tetragonal ordered Mg0.5Cd0.5S (space group P-4m2), (100) slab, slab thickness = 6.1 Å | HLE17 | calculated band-gap energy: 3.1 eV
hexagonal TaCrAlC (space group P-6m2) | HSE06 | calculated band-gap energy: 0.0 eV
GaAl7P8 (space group P3m1), neutral P vacancy (site 4 of 8), 64-atom cell | r2SCAN+D3(BJ) (remark: doubtful: the moment doesn't fit the electron count, so bands are partly filled on this k-mesh) | total magnetization of the cell: 0.778 μ_B | maximum spin magnetic moment on a single atom: 0.075 μ_B
tetragonal Zr2TiC3 (space group I4/mmm), neutral Zr vacancy (V_Zr), simulation box of 30 atoms | HSE06 | DOS within ~0.4 eV of EF: 0.205 states/eV per atom
trigonal CsGeBiBr6 (space group P312), Te atom occupying a Br lattice site (Te_Br), 1 of 18 replaced | PBEsol | c-axis lattice parameter: 7.919 angstrom | average distance from the dopant site to its 2 nearest neighbors: 2.845 angstrom | lattice volume change on a per-atom basis: -1.447 %
orthorhombic La3Pt4Zn4 (space group Immm) | r2SCAN | DOS within ~0.4 eV of EF: 0.484 states/eV per atom
rhombohedral HfNb3WC5 (space group R3m), Zr atom occupying a Hf lattice site (Zr_Hf), 1 of 4 replaced | r2SCAN (remark: doubtful: the cells may differ in a second way, such as a distortion that only some of them made, so their differences needn't come from the stated change) | substitutional energy: 0.1 eV
rhombohedral InTeS2 (space group R-3m), (11-20) slab, slab thickness = 5.7 Å | HSEsol (remark: doubtful: the k-mesh, or the interpolation on it, may be too coarse) | DOS within ~0.2 eV of EF: 0.266 states/eV per atom
orthorhombic ordered WS0.5Se1.5 (space group Pmm2), Sb atom occupying a Se lattice site (Sb_Se) (site 1 of 3), 1 of 12 replaced | SevenNet-l3i5+D3(BJ) (machine-learned potential) | substitutional energy: 1.5 eV
triclinic Cd3Zn5S5Se3 (space group P1), neutral Se vacancy (V_Se) (next to 4 Zn), simulation box of 32 atoms | HSE06 | calculated maximum gap around the Fermi energy: 2.050 eV | calculated HOMO-LUMO gap: 2.050 eV
trigonal NbMo3Fe8 (space group P3m1) | PBEsol+DMFT | largest screened d-shell local moment in the paramagnetic phase: 0.567 μ_B | largest instantaneous d-shell magnetic moment: 1.883 μ_B
rhombohedral Ca4Zr3TaN8 (space group R-3m), Hf atom occupying a Zr lattice site (Hf_Zr), 1 of 6 replaced | HSE06 | substitutional energy: -0.1 eV
HfPt2S3Se3, N atom occupying a S lattice site (N_S) (site 2 of 3) in a sheet, 1 of 9 replaced | PBEsol (remark: doubtful) | work function φ: 5.5 eV
orthorhombic CaTiN2 (space group Pmmn), (100) slab, slab thickness = 9.0 Å | HSE06 | calculated band-gap energy: 2.5 eV
stannite-type copper zinc tin sulfide, Ca atom occupying a Zn lattice site (Ca_Zn), 1 of 4 replaced | MS-B86bl (remark: doubtful: it includes the strain energy of another functional's geometry) | substitutional energy: -1.9 eV
orthorhombic Ni3Sn2Sb (space group Cmcm), (100) slab, slab thickness = 5.9 Å | HSE06 | calculated band-gap energy: 0.0 eV
monoclinic MoW3ReS9Te (space group Cm) | r2SCAN | DOS within ~0.4 eV of EF: 0.290 states/eV per atom | spin polarization near EF: 13.51 % | maximum spin magnetic moment on a single atom: 0.587 μ_B
monoclinic NiAuSn4 (space group P21/c), (001) slab, slab thickness = 9.9 Å | r2SCAN+rVV10 | surface energy per unit area: 0.6 J/m^2
LaZn5Ga7 (space group C2), neutral Ga vacancy (next to 5 Ga, 2 La and 5 Zn), 26-atom cell, from the pure elements | HSE06 (remark: doubtful: it includes the strain energy of another functional's geometry) | formation energy E_f: -0.2 eV
Mg2Rh3Si (space group Cmmm), neutral Mg vacancy (next to 4 Mg, 8 Rh and 2 Si), 36-atom cell | LDA | DOS within ~0.4 eV of EF: 0.330 states/eV per atom
tetragonal Ti2V2Mn (space group I4/mmm), (101) slab, slab thickness = 11.8 Å | HSE06 (remark: doubtful: it includes the strain energy of another functional's geometry) | surface energy per unit area: 2.8 J/m^2
tetragonal ordered InP0.8As0.2 (space group I-4), (100) slab, slab thickness = 9.3 Å | PET-OMat-S (machine-learned potential) | surface energy per unit area: 0.7 J/m^2
cubic IrGe2 (space group Fm-3m), Ga atom occupying a Ge lattice site (Ga_Ge), 1 of 16 replaced | r2SCAN+SOC | DOS within ~0.4 eV of EF: 0.452 states/eV per atom
monoclinic Ba2CoN2 (space group C2/m), (010) slab, slab thickness = 5.6 Å | vdW-DF-cx | calculated band-gap energy: 0.0 eV